DFT results

zircon-type hafnium(IV) silicate, P–H defect pair (P_{Si}–H_{i}), charge -2, atom: Si with 1 H at 1.55 Å, 4 O at 1.73 to 1.78 Å and 1 P at 2.30 Å, 1.5 Å from the defect / HSE06 ΔSCF on r2SCAN geometries (remark: such values missed their lab check; the frozen core may make Si's shifts 10 to 20% too large) / core-level Si 2p binding-energy shift (relative to the perfect crystal) -1.54 eV